Calculated properties

compound & space group & case & theory & remark & result \\
\hline
Al$_9$Ni$_2$Sr & P6/mmm, hexagonal & neutral Al vacancy (VAl) (2-fold site), 24 atoms per supercell & rMGGAC & doubtful: the run may have ended in a false, metastable or unconverged electronic or spin state & density of states within about 0.4 eV of the Fermi energy 0.199 states/eV per atom \\
delta′-NbN & P63/mmc & H substituting for N, 1 in 18 & GGA-PBEsol & - & density of states within about 0.4 eV of the Fermi energy 0.302 states/eV per atom \\
CaSb$_3$ & C2/m, monoclinic & neutral Sb vacancy (VSb) (5-fold site), 32 atoms per supercell & GGA-PBEsol & - & density of states within about 0.4 eV of the Fermi energy 0.332 states/eV per atom \\
ZnFeY$_2$C & P4/mmm, tetragonal & Cu at the Fe position (CuFe), 1 out of 6 & GGA-PBEsol & - & density of states within about 0.4 eV of the Fermi energy 0.550 states/eV per atom \\
Bi$_4$GaIn$_3$ & P$\bar{4}$3m, cubic & Ge at the Ga position (GeGa), 1 out of 4 & SG4 & - & density of states within about 0.4 eV of the Fermi energy 0.474 states/eV per atom \\
Cu$_8$AgSe$_6$ & R$\bar{3}$, rhombohedral & neutral Cu vacancy (VCu) (7-fold site), 30 atoms per supercell & LDA & - & density of states within about 0.4 eV of the Fermi energy 0.591 states/eV per atom \\
Pt$_2$La$_2$Ge$_3$ & P2$_1$/m, monoclinic & - & HISS & - & density of states within about 0.4 eV of the Fermi energy 0.287 states/eV per atom \\
Heusler AlCo$_2$Ti & Fm$\bar{3}$m, cubic & Ta at the Co position (TaCo), 25% Ta doping & LDA & - & density of states within about 0.4 eV of the Fermi energy 0.938 states/eV per atom; net spin magnetisation per cell 0.000 Bohr magnetons; maximum local spin moment 0.000 Bohr magnetons \\